First-principles data

* F on S's site beside a vacancy of S across the layer in free-standing monolayer 2H-MoS2: r2SCAN+rVV10 favored charge state with the Fermi energy at the gap centre 0.00 e